Simulation summary

r2SCAN+rVV10 gives the tantalum titanium silicide TaTiSi (#139) a DOS within ~0.4 eV of EF of 0.568 states/eV per atom.
DFT-PBEsol gives Pd₉Ag₂Au intermetallic (#164) a DOS within ~0.4 eV of EF of 1.098 states/eV per atom, a Voigt–Reuss–Hill shear modulus of 55.29 GPa, a Hill-averaged Young's modulus of 151.0 GPa, a highest phonon frequency at q = 0 for the cell used in the calculation of 218.4 cm^-1, a mixing energy relative to Pd₃Ag and Pd₃Au in the Pm3̄m structure of -3.019 meV atom⁻¹ and a ν (Hill average) of 0.365.
rVV10 gives Ga4Sn3GeSe4 (Cm) a DOS within ~0.4 eV of EF of 0.219 states/eV per atom and a mixing energy relative to GaGeSe and GaSnSe in the R3̄m structure of 5.986 meV atom⁻¹.
DFT-HSE06 predicts that the lanthanum scandium antimonide LaScSb (#129) has a DOS within ~0.4 eV of EF of 0.709 states/eV per atom and a highest phonon frequency at q = 0 for the cell used in the calculation of 243.1 cm^-1.
DFT-r2SCAN predicts that RuPd3Al4 (Im-3m) has a DOS within ~0.4 eV of EF of 0.403 states/eV per atom, a Voigt–Reuss–Hill shear modulus of 60.42 GPa, a Hill-averaged Young's modulus of 163.6 GPa, a highest phonon frequency at q = 0 for the cell used in the calculation of 312.9 cm^-1, a mixing energy relative to PdAl and RuAl in the Pm3̄m structure of -28.13 meV atom⁻¹ and a ν (Hill average) of 0.354.
BEEF-vdW predicts that the gadolinium cobalt boride GdCo₃B₂ (#191) has a DOS within ~0.4 eV of EF of 0.661 states/eV per atom, a spin polarization near the Fermi level of 3.64 % and a highest spin magnetic moment among all atomic sites of 6.782 μ_B.
GAM gives the strontium nickel copper phosphide Sr₂NiCuP₂ (#38) (remark: doubtful) a DOS within ~0.4 eV of EF of 0.418 states/eV per atom.
DFT (LDA) predicts that Ge1 Se2 Y3 (#12) has a DOS within ~0.4 eV of EF of 0.313 states/eV per atom.
DFT-r2SCAN gives the hafnium titanium carbide HfTi₂C₃ (#164) (pressure: 15 GPa) a DOS within ~0.4 eV of EF of 0.115 states/eV per atom.
DFT-PBEsol predicts that Sc3HfZr2Ni6 (C2/m) has a DOS within ~0.4 eV of EF of 0.886 states/eV per atom.
rev-vdW-DF2 gives VAu₂ intermetallic (#63) a DOS within ~0.4 eV of EF of 0.962 states/eV per atom and a highest spin magnetic moment among all atomic sites of 1.810 μ_B.
mTASK predicts that Hg6S5Se (C2/m) has a DOS within ~0.4 eV of EF of 0.360 states/eV per atom.
DFT-r2SCAN gives the strontium calcium ruthenium phosphide SrCaRu₂P₂ (#74) a DOS within ~0.4 eV of EF of 0.508 states/eV per atom and a highest phonon frequency at q = 0 for the cell used in the calculation of 389.5 cm^-1.
As measured, VPt3 (phase not stated) has an ordered moment of 1 μB (for V, 1.7 K, atomically ordered). rev-vdW-DF2 predicts that VPt3 (Pm-3m) has a DOS within ~0.4 eV of EF of 1.064 states/eV per atom, a spin polarization near the Fermi level of 65.07 % and a highest spin magnetic moment among all atomic sites of 1.400 μ_B.
DFT-HSE06 predicts that the lanthanum zinc mercury silicide La₂Zn₃Hg₃Si₂ (#5) has a DOS within ~0.4 eV of EF of 0.216 states/eV per atom and a mixing energy relative to LaZn₃Si and LaHg₃Si in the I4mm structure of -20.88 meV atom⁻¹.
DFT-HSE06 gives PtAuAl₄ intermetallic (#123) (remark: doubtful) a DOS within ~0.4 eV of EF of 0.335 states/eV per atom.
DFT-r2SCAN predicts that ScCu₂Au₂Sn intermetallic (#44) has a DOS within ~0.4 eV of EF of 0.498 states/eV per atom and a highest phonon frequency at q = 0 for the cell used in the calculation of 262.0 cm^-1.
mBEEF gives ordered Ta₁.₂₅Nb₀.₇₅Pt (#107) a DOS within ~0.4 eV of EF of 0.738 states/eV per atom.
LDA (VWN) predicts that PdGaO2 (R-3m) has a DOS within ~0.4 eV of EF of 0.196 states/eV per atom.
WC gives Ba1 Cu1 O2 Se1 Sr1 (#139) (under biaxial strain of +1.5% in the (001) plane, other dimensions fixed) a DOS within ~0.4 eV of EF of 0.384 states/eV per atom.
r2SCAN+D3(BJ) predicts that V₃Zn₆Al₂Ga intermetallic (#12) (pressure: 2 GPa) has a DOS within ~0.4 eV of EF of 0.318 states/eV per atom.
DFT-HSE06 gives the scandium molybdenum tin germanide Sc₄Mo₄Sn₃Ge (#107) a DOS within ~0.4 eV of EF of 0.563 states/eV per atom.
SG4 predicts that NiRhSi4 (P4/mmm) (remark: doubtful) has a DOS within ~0.4 eV of EF of 0.238 states/eV per atom.
r2SCAN+rVV10 gives Mo3 Se2 Sn1 Te6 (#156) (remark: doubtful) a DOS within ~0.4 eV of EF of 0.226 states/eV per atom.